Calculated properties

Formula & Case & Method & Remark & Ti 2p3/2 core-level binding energy (CLBE, Fermi-level reference, aligned to one measured peak) [eV] \\
\hline
clean C54-TiSi$_2$(001) & surface Ti atom (bonded to H and 8 Si, and to B of the adsorbate; level with the adsorbate-free surface's top heavy atom) beside reacted B2H6 (rearranged), θ = 0.64 nm⁻² & PBEsol ΔSCF on r²SCAN+rVV10 geometries & its lab check passed, but had no case like this; the thin slab distorts; the surface is metastable, as it has a lower form; its calibration, in a metal, may not carry over; other products may be lower & 453.90 \\
TiN(100) (clean surface) & surface Ti atom (bonded to 5 N, and to O of the adsorbate; 0.1 Å below the adsorbate-free surface's top heavy atom; one of 2 alike) beside the adsorbed product of the step Ru(dmbd)(CO)3 → Ru(dmbd)(CO)2* + CO* (dmbd = 2,3-dimethylbutadiene), θ = 0.86 nm⁻² & RPBE ΔSCF on r²SCAN+rVV10 geometries & its lab check passed, but had no case like this; its calibration, in a metal, may not carry over; the product may have lower forms & 454.92 \\